DFT results

Formula; Symmetry; System; Theory; Remark; Result; lab value
Sn₃Pb₅O₈; I4mm; -; rSCAN; doubtful; strong optical absorption onset E_onset at 10 μm⁻¹ 2.981 eV; -
Nb4ZnAlC2; P-6m2; -; PET-OMat-S (machine-learned potential); -; formation energy from the elements -0.45 eV/atom; -
Mg₂PbZnTe₄; Pm; +1.5% uniaxial strain along [100]; evGW0@r2SCAN; -; "computed minimum direct band gap 2.258 eV; median photon energy of the optical transitions 5.156 eV"; -
C₁₀H₁₀O₄S₂; P-1; -; r2SCAN+D3(BJ); -; CBM effective mass 1.66 m_e; -
vanadium monotelluride; Cmcm; +2% biaxial strain in the (001) plane; HSE12s; -; maximum spin magnetic moment on a single atom 2.501 μ_B; -
V₂NbGa₂; P4/mbm; -; HSE06; -; average DOS within approximately ±0.2 eV of the Fermi level 0.351 states/eV per atom; -
SnZnSe₂; P4/mmm; -; LDA; doubtful: it includes the strain energy of another functional's geometry; formation energy from the elements -0.32 eV/atom; -
NbTaAl; P63/mmc; -; PET-OMAD-S (machine-learned potential); -; bulk modulus B0 165 GPa; -
Sr₃Ga₂As₄; C2/c; +1.6% biaxial strain in the (100) plane; PET-OMAD-S+D3(BJ) (machine-learned potential); -; "energy difference ΔE with respect to the unstrained lattice 3.951 meV atom⁻¹; average in-plane stress (tensile positive) 1.509 GPa"; -
Co₂Au₁₀InSn₃; Cm; spins ferromagnetic; PBEsol; -; "average DOS within approximately ±0.4 eV of the Fermi level 0.618 states/eV per atom; spin polarisation near the Fermi level -41.62 %; maximum spin magnetic moment on a single atom 1.290 μ_B"; -
Ti₃P; I-4; -; r2SCAN; -; volume 15.4 Å3/atom; -
Mn₅Ga; Cmmm; -; MACE-MPA-0 (machine-learned potential); doubtful: it relaxed to a cell whose proportions differ from the given one's by over 8%; bulk modulus B0 160 GPa; -
ordered PbZr₀.₅Ti₀.₅N₂; P4mm; on the lattice of Ba2ZrTiN4; LMBJ; -; orientationally averaged effective hole mass (harmonic average) 0.361 m_e; -
CuSc₄AlTe₈; P-42m; -; PBEsol; -; CBM effective mass 0.52 m_e; -
NaMnPO₅; P-1; +3% shear strain between [001] and [010]; PBEsol; doubtful; CBM effective mass 1.64 m_e; -
V₂IrRh; Cmmm; -; r2SCAN+SOC; -; computed Eg 0.00 eV; -
ordered In₀.₂Al₀.₈As₀.₈Sb₀.₂; I-4m2; at 4 GPa; PBEsol; -; "strong optical absorption onset E_onset at 10 μm⁻¹ 2.315 eV; R(589 nm) 36.47 %; 589 nm refractive index 4.031; extinction coefficient k at 589 nm 0.263; 193 nm refractive index 1.012; extinction coefficient k at 193 nm 2.535"; -
Ba2AgLiTe2F2; P-4m2; -; GW (G0W0 from HSE06); -; computed Eg 3.52 eV; -
Rb2TiBr5; P4/mmm; -; SevenNet-l3i5 (machine-learned potential); -; formation energy from the elements -1.58 eV/atom; -
ZrPdAuTl; F-43m; -; r2SCAN; -; formation energy from the elements -0.41 eV/atom; -
SnTiSe₄; P-42c; at 4.5 GPa; r2SCAN; -; "cell length a 5.439 angstrom; c lattice constant 10.48 angstrom; D_calc 5.168 g/cm³; nearest-neighbor distance averaged over all atoms 2.403 angstrom; min. Se–1NN distance 2.380 angstrom; first-shell Se bond distance (max.) 2.518 angstrom"; -
TeSe3O; P1; at 2 GPa; RS-DDH; -; computed minimum direct band gap 1.623 eV; -
RbCN; Pmmn; -; HSE06; -; formation energy from the elements -0.29 eV/atom; RbCN (Fm-3m): formation enthalpy -117 kJ/mol, or -0.404 eV/atom (298.15 K)
Ti₃CoPt₂Si₃; P3m1; +2% biaxial strain in the (0001) plane, other dimensions held; OFR2; -; average DOS within approximately ±0.2 eV of the Fermi level 0.581 states/eV per atom; -
Mn2Fe3Al4; P-3m1; -; PBEsol+DMFT; -; "long-time d-shell moment in the paramagnet (maximum over sites) 1.877 μ_B; instantaneous d-shell moment (maximum over sites) 2.521 μ_B; mass enhancement factor 3.424"; -
ordered Al₀.₅Ga₀.₅Te; P4/nmm; -1.5% biaxial strain in the (001) plane; r2SCAN; doubtful: the k-mesh, or the interpolation on it, may be too coarse; average DOS within approximately ±0.2 eV of the Fermi level 0.424 states/eV per atom; -
Sc2BiSbSe6; Cm; -; r2SCAN+rVV10+SOC; -; CBM effective mass 0.47 m_e; -
NpAu₂Ge₂; I4/mmm; +0.75% uniaxial strain along [100]; AM05; not the ground state; "average DOS within approximately ±0.2 eV of the Fermi level 2.240 states/eV per atom; spin polarisation near the Fermi level 88.26 %; maximum spin magnetic moment on a single atom 3.887 μ_B"; -
ordered Hf₁.₅Ti₀.₅Ru; Amm2; -; rVV10; -; average DOS within approximately ±0.2 eV of the Fermi level 0.954 states/eV per atom; -
Sr2AgTl; P21/m; -; PBEsol; -; bulk modulus B0 24 GPa; -
VTaMoIr; F-43m; -; PBEsol; -; bulk modulus B0 271 GPa; -
ordered Cs₀.₅K₂.₅P; P3m1; -; r2SCAN-L; -; CBM effective mass 0.17 m_e; -